Simulation summary

[r2SCAN+U shifted to the HSE06 gap] Co3Al2Si3O12 (Ia-3d): energy at which direct absorption first reaches 10 per micrometre = 5.24 eV, linear absorption coefficient (direct transitions, 589 nm) = 0.00 per μm, ideal solar conversion efficiency of a 0.5 micron thick PV cell without phonon-assisted absorption = 0.0 %
[r2SCAN shifted to the HSE06 gap] Ba2GdAmO6 (Fm-3m): energy at which direct absorption first reaches 10 per micrometre = 4.22 eV, linear absorption coefficient (direct transitions, 589 nm) = 0.00 per μm, ideal solar conversion efficiency of a 0.5 micron thick PV cell without phonon-assisted absorption = 1.0 %
[r2SCAN+U shifted to the HSE06 gap] K2Ni2(SO4)3 (P213): energy at which direct absorption first reaches 10 per micrometre = 6.10 eV, linear absorption coefficient (direct transitions, 589 nm) = 0.00 per μm, ideal solar conversion efficiency of a 0.5 micron thick PV cell without phonon-assisted absorption = 0.0 %
[r2SCAN shifted to the HSE06 gap] Na6O(PO4)I (F-43m): energy at which direct absorption first reaches 10 per micrometre = 6.19 eV, linear absorption coefficient (direct transitions, 589 nm) = 0.00 per μm, ideal solar conversion efficiency of a 0.5 micron thick PV cell without phonon-assisted absorption = 0.0 %
[r2SCAN shifted to the HSE06 gap] RuCd2H6 (Fm-3m): energy at which direct absorption first reaches 10 per micrometre = 4.41 eV, linear absorption coefficient (direct transitions, 589 nm) = 0.00 per μm, ideal solar conversion efficiency of a 0.5 micron thick PV cell without phonon-assisted absorption = 0.0 %
[r2SCAN shifted to the HSE06 gap] LiAg2AlF6 (Fm-3m): energy at which direct absorption first reaches 10 per micrometre = 7.04 eV, linear absorption coefficient (direct transitions, 589 nm) = 0.00 per μm, ideal solar conversion efficiency of a 0.5 micron thick PV cell without phonon-assisted absorption = 0.0 %
[r2SCAN shifted to the HSE06 gap] Be4B6O12S (I-43m): energy at which direct absorption first reaches 10 per micrometre = 9.19 eV, linear absorption coefficient (direct transitions, 589 nm) = 0.00 per μm, ideal solar conversion efficiency of a 0.5 micron thick PV cell without phonon-assisted absorption = 0.0 %
[r2SCAN+U shifted to the HSE06 gap] SrCaFeNbO6 (F-43m): energy at which direct absorption first reaches 10 per micrometre = 4.47 eV, linear absorption coefficient (direct transitions, 589 nm) = 0.00 per μm, ideal solar conversion efficiency of a 0.5 micron thick PV cell without phonon-assisted absorption = 0.8 %
[r2SCAN shifted to the HSE06 gap] NaAg3F6 (Amm2): energy at which direct absorption first reaches 10 per micrometre = 0.78 eV, ideal solar conversion efficiency of a 0.5 micron thick PV cell without phonon-assisted absorption = 14.4 %
[r2SCAN shifted to the HSE06 gap] Ba6CeO8 (Fm-3m): energy at which direct absorption first reaches 10 per micrometre = 4.84 eV, linear absorption coefficient (direct transitions, 589 nm) = 0.00 per μm, ideal solar conversion efficiency of a 0.5 micron thick PV cell without phonon-assisted absorption = 0.0 %
[r2SCAN shifted to the HSE06 gap] YAlF6 (Fm-3m): energy at which direct absorption first reaches 10 per micrometre = 10.50 eV, linear absorption coefficient (direct transitions, 589 nm) = 0.00 per μm, ideal solar conversion efficiency of a 0.5 micron thick PV cell without phonon-assisted absorption = 0.0 %
[r2SCAN+U shifted to the HSE06 gap] CsNiPO4·6H2O (F-43m): energy at which direct absorption first reaches 10 per micrometre = 7.87 eV, linear absorption coefficient (direct transitions, 589 nm) = 0.00 per μm, ideal solar conversion efficiency of a 0.5 micron thick PV cell without phonon-assisted absorption = 0.0 %